First-principles data

When P substituting for Se in chalcopyrite AgAlSe2 (space group I-42d) (1 in 16) is calculated with r2SCAN+D4, the substitution energy E_sub is 1.7 eV.